Computed values

1. Ge diffusion along the Σ9 (221)[1-10] symmetric tilt grain boundary in fcc Al: r²SCAN (remark: this method missed its lab check) E_m of the Ge–vacancy complex on Al sites, ∥ [1-10] 0.41 eV, E_m of the Ge–vacancy complex on Al sites, ∥ [11-4] 0.57 eV, barrier to germanium migration by an interstitial or interstitialcy mechanism along [1-10] 0.43 eV, barrier to germanium migration by an interstitial or interstitialcy mechanism along [11-4] 0.79 eV